MnFePtNi in P4mm was studied in rSCAN (remark: not the ground state), where its DOS near EF (about ±0.2 eV) equals 0.762 states/eV per atom, its mean Fermi velocity ⟨vF⟩ equals 3.028 10⁵ m/s, its spin polarization near the Fermi level equals -63.95 % and its maximum atom-resolved spin moment equals 3.852 Bohr magnetons. Co₅AlCu in I4mm was studied in GGA-PBEsol, where its DOS near EF (about ±0.2 eV) equals 1.074 states/eV per atom, its spin polarization near the Fermi level equals -63.48 % and its maximum atom-resolved spin moment equals 1.714 Bohr magnetons. Nb₂TaMo in Fm3̄m (on the lattice of Nb2WMo) was studied in GGA-PBEsol, where its DOS near EF (about ±0.2 eV) equals 1.006 states/eV per atom and its mean Fermi velocity ⟨vF⟩ equals 6.285 10⁵ m/s. Y₂Ir₆Al in C2/m (on the lattice of Y2Pt6Al) was studied in GGA-PBEsol, where its DOS near EF (about ±0.2 eV) equals 0.744 states/eV per atom. Ag₇Au₂ in I4/mmm was studied in GGA-PBEsol (remark: doubtful), where its DOS near EF (about ±0.2 eV) equals 0.233 states/eV per atom. La₄VP₂Se in P2/m was studied in LDA (remark: not the ground state), where its DOS near EF (about ±0.2 eV) equals 0.565 states/eV per atom, its spin polarization near the Fermi level equals 16.45 % and its maximum atom-resolved spin moment equals 3.672 Bohr magnetons. CdZn4Te5 in R-3m was studied in TASK (remark: doubtful), where its DOS near EF (about ±0.2 eV) equals 0.351 states/eV per atom. Au₃Cu₇ in C2/m (-1.2% uniaxial strain along [100]) was studied in HISS, where its DOS near EF (about ±0.2 eV) equals 0.205 states/eV per atom. Within GAM, Pt₅SnP in P4/mmm is found to have a DOS near EF (about ±0.2 eV) of 0.376 states/eV per atom. TaNbN₂ in Cm was studied in r²SCAN, where its DOS near EF (about ±0.2 eV) equals 0.249 states/eV per atom. CaMg₆La in P6̄m2 was studied in GGA-PBEsol, where its DOS near EF (about ±0.2 eV) equals 0.877 states/eV per atom, its isotropic shear modulus μ (Hill approximation) equals 6.35 GPa, its Young's modulus (Voigt–Reuss–Hill average) equals 17.91 GPa, its single-crystal elastic constant C11 equals 40.49 GPa, its single-crystal elastic constant C12 equals 38.36 GPa and its single-crystal elastic constant C13 equals 18.03 GPa. 1T-vanadium(IV) sulfide in P3̄m1 (-0.5% biaxial strain in the (10-10) plane) was studied in r2SCAN+D3(BJ), where its DOS near EF (about ±0.2 eV) equals 0.721 states/eV per atom, its mean Fermi velocity ⟨vF⟩ equals 3.145 10⁵ m/s, its total energy per atom referenced to zero strain equals 0.373 meV/atom and its mean in-plane stress σ∥ (positive = tensile) equals -0.685 GPa.